When ScAsS<sub>4</sub> [P-1, no. 2] is calculated with rVV10, the bulk modulus K is 25 GPa.

We ran DFT-LDA on CaPbSeO6 [P312] and found that its elastic Debye temperature θ<sub>D</sub> is 414.6 K.